DFT results

Crystal; Symmetry; Functional; Remark; Result
NiRu3Cu8; P-3m1; HSE06 hybrid DFT; -; density of states within about 0.4 eV of the Fermi energy 0.384 states/eV per atom
B7N4Sb3; I-4m2; SCAN+rVV10; -; density of states within about 0.4 eV of the Fermi energy 0.186 states/eV per atom
Li3CoNi5Ge3; Imm2; DFT (PBEsol); -; "density of states within about 0.4 eV of the Fermi energy 0.571 states/eV per atom; Hill-averaged shear modulus GH 40.11 GPa; polycrystalline Young's modulus (Hill) 110.7 GPa; largest normal-mode wavenumber at the simulation cell's Brillouin-zone center 487.1 cm-1; ΔH_mix relative to LiCo2Ge (Fm-3m) and LiNi2Ge (Fm-3m) 0.286 meV atom⁻¹; ν_VRH 0.380"
Ti2WMoS2Se6; Pmm2; rVV10; -; "density of states within about 0.4 eV of the Fermi energy 0.582 states/eV per atom; Hill-averaged shear modulus GH 22.13 GPa; polycrystalline Young's modulus (Hill) 57.40 GPa; largest normal-mode wavenumber at the simulation cell's Brillouin-zone center 362.0 cm-1; ΔH_mix relative to W3MoS2Se6 (Pmm2) and Ti3MoS2Se6 (Pmm2) 33.58 meV atom⁻¹; ν_VRH 0.297"
ScHf5; P-62m; DFT (PBEsol); -; "density of states within about 0.4 eV of the Fermi energy 0.841 states/eV per atom; largest normal-mode wavenumber at the simulation cell's Brillouin-zone center 211.6 cm-1"
HfPt4Se9Te; P3m1; GFN1-xTB (tight binding); doubtful: it relaxed to a cell whose proportions differ from the given one's by over 8%; density of states within about 0.4 eV of the Fermi energy 0.601 states/eV per atom
Pd9AlSn2; P-3m1; DFT-LDA; -; density of states within about 0.4 eV of the Fermi energy 0.630 states/eV per atom
In2GaBSb2P2; Pmm2; HSE06 hybrid DFT; -; "density of states within about 0.4 eV of the Fermi energy 0.080 states/eV per atom; ΔH_mix relative to In2GaBSb4 (Pmm2) and In2GaBP4 (Pmm2) 88.61 meV atom⁻¹"
hcp Ag; P6_3/mmc; mBEEF; -; density of states within about 0.4 eV of the Fermi energy 0.276 states/eV per atom
La2GaAl2Ge; Amm2; r2SCAN+SOC; -; density of states within about 0.4 eV of the Fermi energy 0.431 states/eV per atom
PdZn5; P2/m; DFT (PBEsol); -; density of states within about 0.4 eV of the Fermi energy 0.242 states/eV per atom
ZrSn3Te8; P2/m; HSE06 hybrid DFT; -; density of states within about 0.4 eV of the Fermi energy 0.563 states/eV per atom